DFT results

[PET-OMat-S (machine-learned potential)] Au2InSn (Cm): formation energy = -0.15 eV/atom
[r2SCAN] Nb2O8Sr3 (R-3m): formation energy = -3.19 eV/atom
[LDA] Bi2O6Te (Aea2) (remark: doubtful: it includes the strain energy of another functional's geometry): formation energy = -1.51 eV/atom
[PBEsol] FeO6RuSb2 (Cm): formation energy = -1.08 eV/atom
[r2SCAN] Au6CdPt (I4/mmm): formation energy = -0.09 eV/atom
[r2SCAN] AsCd2CsRbSb (P1): formation energy = -0.52 eV/atom
[PET-OMAD-S (machine-learned potential)] LaLi5 (F-43m): formation energy = 0.16 eV/atom
[TPSS] CaCd2SSe2 (Imm2): formation energy = -1.02 eV/atom
[PBEsol] Al2Np (Fd-3m): formation energy = 0.02 eV/atom
[MS2] O6Sb2Sn (C2/c) (remark: doubtful: it includes the strain energy of another functional's geometry): formation energy = -1.52 eV/atom
[r2SCAN+rVV10] F3PtTl (Pm-3m): formation energy = -1.31 eV/atom
[MACE-MPA-0 (machine-learned potential)] Ba2FePbS6 (P4/mmm): formation energy = -0.77 eV/atom